{"formula": "gas-phase reaction Ba(acac)2 → Ba(acac) + acac", "case": "acac: acetylacetonato", "xc": "r2SCAN-D4//PBE0-D3(BJ)", "remark": "not checked against measurements", "enthalpy of bond dissociation at 298 K [kJ mol⁻¹]": 462.2}
{"formula": "PtF4(ads) on PtSi(011) (b < a < c setting) with outermost Si layer", "xc": "detailed balance with unit sticking on rev-vdW-DF2", "remark": "this method missed its lab check on binding energies", "log10 of the thermal desorption rate constant k_des in s⁻¹ at 200 °C": -41.2, "log10 of the thermal desorption rate constant k_des in s⁻¹ at 300 °C": -31.2, "log10 of the thermal desorption rate constant k_des in s⁻¹ at 400 °C": -24.1}